First-principles data

Si by rSCAN → energy relative to the β-Sn phase -425.7 meV per atom
bct Sn (space group I4/mmm, #139), I4/mmm symmetry prior to optimization by optB88-vdW (remark: doubtful: it includes the strain energy of another functional's geometry) → energy relative to the β-Sn phase 39.51 meV per atom